Computed values

Calculations on keatite (silica) (+1.2% shear strain between [001] and [110]) with PBEsol yield a mean electron mass of 0.53 m_e. Experimentally, SiO2 (amorphous) has an electron mass of 0.5 m_e (film, tunnelling effective mass, thermally grown thin oxide, Fowler-Nordheim tunnelling).
Calculations on orthorhombic HIrS2 (Pmn2_1) with rev-vdW-DF2 (remark: without LO-TO splitting) yield a top optical phonon of 2462 cm-1.
With rev-vdW-DF2, we obtain for orthorhombic Mo2ReS8V (Imm2) (+2.4% biaxial strain in the (010) plane, other dimensions held) an energy relative to the unstrained cell of 16.02 meV/atom and a mean in-plane stress, positive in tension of 6.011 GPa.
Calculations on monoclinic Ba3Ga4Si2 (C2/m) with PBEsol yield a volume of 27 Å³/atom.
Calculations on Ga2Al2As3Sb (P3m1) with PET-OMat-S (machine-learned potential) yield a lowest optical phonon at the zone centre (negative if imaginary) of 38.46 cm⁻¹.
With HSE06, we obtain for orthorhombic Ce3Ge2Pt4Si2 (Immm) (at 6 GPa) a largest spin moment on one atom of 0.964 μB.
With MS1, we obtain for cubic IrSn2 (Fm-3m) (+1.5% biaxial strain in the (110) plane, other dimensions held) a calculated band gap of 0.0 eV. In the lab, unstrained IrSn2 (Fm-3m) shows a band gap of 0 eV (a metal, no gap).
Calculations on orthorhombic NiTa5 (Cmmm) with PET-OMat-S (machine-learned potential) yield a bulk modulus of 194 GPa.
Calculations on Sc6AlGaO2 (Fmmm) (-0.5% uniaxial strain along [010]) with r2SCAN+SOC yield a density of states within about 0.2 eV of the Fermi level of 0.523 states/eV per atom.
Calculations on scheelite lutetium niobate (I4_1/a) with HSE06+BSE (remark: doubtful) yield a binding energy of the lowest direct exciton of 1.023 eV, an energy of the lowest bright exciton of 4.826 eV and a refractive index at 589 nm with excitons of 2.166.
With LDA, we obtain for hexagonal Ga2SeTe (P-6m2) (remark: doubtful) a mean electron mass of 0.27 m_e.
Calculations on monoclinic AgO8S2Y (C2/m) with MACE-MPA-0 (machine-learned potential) (remark: doubtful: it relaxed to a cell whose proportions differ from the given one's by over 8%) yield a volume of 17 Å³/atom.
With PBEsol, we obtain for tetragonal AgHfPd (I4mm) (remark: without LO-TO splitting) a top optical phonon of 185 cm-1.
With PET-OMat-S (machine-learned potential), we obtain for trigonal InO3Sn (P-31m) (-2.4% biaxial strain in the (0001) plane, other dimensions held) an energy relative to the unstrained cell of 13.51 meV/atom and a mean in-plane stress, positive in tension of -5.359 GPa.
With HSE06, we obtain for cubic InMgNiPt (F-43m) (at 8 GPa) a calculated band gap of 0.0 eV.
Calculations on rhombohedral Ru4V3Zn (R-3m) with r2SCAN+SOC yield a calculated band gap of 0.0 eV.
Calculations on trigonal F2O6P2Si (P-3) (+1.5% biaxial strain in the (0001) plane) with LDA yield a mean electron mass of 0.90 m_e.
Calculations on tetragonal GeMg2P4Sn (I-4) with PBEsol yield a static permittivity of 12.
With r2SCAN, we obtain for rhombohedral Cu3Mo3Rh2 (R32) a density of states within about 0.2 eV of the Fermi level of 0.735 states/eV per atom.
With revTPSS, we obtain for monoclinic C18H8Se4 (P2_1/c) (on the lattice of C18H8S4) a hole mass (harmonic mean over directions) of 1.075 m_e.
With PBEsol, we obtain for trigonal Cl6CsMnV (P312) a volume of 30 Å³/atom.
Calculations on monoclinic BCl5GeH3PPb (P2_1/m) (at 1 GPa) with LDA (remark: doubtful) yield a hole mass (harmonic mean over directions) of 2.309 m_e.
With PBEsol, we obtain for rhombohedral Al2InLaO6 (R32) a density of 6.416 g/cm³, a mean distance to the nearest neighbour of 1.971 Å, a lattice constant a of 5.274 Å, a lattice constant c of 13.01 Å and a mean distance from the In site to its 3 nearest neighbours of 2.137 Å.
With r2SCAN, we obtain for orthorhombic Ag2BaO3SeSi (Cmm2) (-2% biaxial strain in the (100) plane) a mean electron mass of 0.33 m_e.